Simulation summary

With r2SCAN+D4+SOC, we obtain for BaGa (space group I4/mmm) (remark: doubtful: it includes the strain energy of another functional's geometry) a formation enthalpy of -0.43 eV atom⁻¹.
With MACE-MPA-0 (machine-learned potential), we obtain for the (101) surface of TiNi4Al5 (space group P4/mmm) (11.2 Å film) a specific surface energy of 2.21 J m⁻².
Calculations on a neutral missing Nb atom (site 2 of 3) in TiNbO<sub>4</sub> (space group Cm) (36-atom cell) with r2SCAN+rVV10 yield a D(E) averaged from about 0.4 eV below to about 0.4 eV above E<sub>F</sub> of 0.341 states/eV per atom.
Calculations on Si incorporated on the Ga sublattice in Mg<sub>2</sub>Ga<sub>2</sub>Al<sub>3</sub> (space group C2/m) (1 in 8) with HSE06 hybrid DFT yield an energy of substitution of 0.28 eV.